Within RPBE//rev-vdW-DF2, splitting of SiF3CH3* into co-products CH3* and SiF3* on the (0001) face of ruthenium (remark: the reactant is unbound in this method, so this means little) is found to have a forward activation barrier from the adsorbed reactant of 1.37 eV.
Within rev-vdW-DF2, CH3CH2CH2(ads) → CH3CH2CH(ads) + H(ads) on Al-terminated γ-TiAl(110) (remark: this method missed its lab check) is found to have a forward activation barrier from the adsorbed reactant of 0.68 eV.
CH3NCHO* → CH3NCO* + H* on Cu(111) was studied in r2SCAN+rVV10//rev-vdW-DF2 (remark: the same calculation in rev-vdW-DF2 missed its lab check), where its forward activation barrier from the adsorbed reactant equals 1.33 eV.
the reaction BBB* → B2* + B* on Al/Ni-terminated NiAl(110) was studied in rev-vdW-DF2 (remark: this method missed its lab check; the saddle has no imaginary mode on a rigid slab; the surface itself rearranges), where its forward activation barrier from the adsorbed reactant equals 1.11 eV.
the reaction CHNH2* → CNH2* + H* on Al/Co-terminated CoAl(110) was studied in r2SCAN+rVV10//rev-vdW-DF2 (remark: the same calculation in rev-vdW-DF2 missed its lab check; the saddle is mainly another motion than the bond's breaking; the slab's lower magnetic state isn't used), where its forward activation barrier from the adsorbed reactant equals 0.26 eV.
the reaction Al(CH3)I* → AlI* + CH3* on Al-terminated Al3Ti(110) was studied in RPBE//rev-vdW-DF2, where its forward activation barrier from the adsorbed reactant equals 0.47 eV.
the reaction COH* → CO* + H* on Co/Si-terminated CoSi2(110) was studied in r2SCAN+rVV10//rev-vdW-DF2 (remark: the same calculation in rev-vdW-DF2 missed its lab check), where its forward activation barrier from the adsorbed reactant equals 0.68 eV.
Within r2SCAN+rVV10//rev-vdW-DF2, the elementary step *EtCp → *cyclo[C(CH2CH2)CHCHCHCH] + *H over Mo(110) (remark: the same calculation in rev-vdW-DF2 missed its lab check) is found to have a forward activation barrier from the adsorbed reactant of 0.68 eV.
Within RPBE//rev-vdW-DF2, the reaction cyclo[CCCHCHCH]* → CHCHCHCC* on Ni-terminated δ-Ni2Si(100) (axes b < a < c) is found to have a forward activation barrier from the adsorbed reactant of 1.35 eV.
AlCl3I* → AlCl2I* + Cl* on the Al-terminated Al3Ta(110) surface was studied in rev-vdW-DF2 (remark: this method missed its lab check), where its forward activation barrier from the adsorbed reactant equals 0.69 eV.
Nb(N(CH3)2)3* dissociation to Nb(N(CH3)2)2* + N(CH3)2* on the Si termination of NbSi2(10-12) was studied in RPBE//rev-vdW-DF2 (remark: the surface itself rearranges; the barrier may be too low, as DFT didn't follow the whole path), where its forward activation barrier from the adsorbed reactant equals 1.14 eV.
Within optB88-vdW//rev-vdW-DF2, dissociation of adsorbed CH3CHNCH3 into adsorbed CH3CNCH3 and an adsorbed H atom on Si-terminated MnP-type RhSi(011) (axes b < a < c) (remark: the same calculation in rev-vdW-DF2 missed its lab check) is found to have a forward activation barrier from the adsorbed reactant of 0.82 eV and an apparent activation energy relative to the gas-phase reactant of -0.81 eV.